{"compound": "MnP-type iron arsenide", "space_group": "Pnma", "system": "-2.4% biaxial strain in the (010) plane", "method": "DFT-PBE", "largest spin moment on one atom [μB]": 1.016, "mean in-plane stress, positive in tension [GPa]": -6.502, "experiment": "unstrained FeAs (MnP type, Pnma): ordered moment 0.5 μB (for Fe, double helix magnetic order)"}